## Cs₂Co₄Se₃S (space group Amm2)
r2SCAN results
remark: doubtful
volume per atom: 23 Å3/atom

## TaO2At (space group Cmcm)
r2SCAN+D3(BJ) results
volume per atom: 20 Å3/atom